At the PET-OMat-S (machine-learned potential) level, InAlPSb (P21/m) shows a G_Hill of 20.43 GPa, an E_VRH of 53.80 GPa, a Poisson's ratio from the Hill-averaged bulk and shear moduli of 0.317, a speed of sound (longitudinal, polycrystalline) of 3.829 km/s, a v_t (polycrystal) of 1.983 km/s and a θ_D from elastic constants of 230.6 K.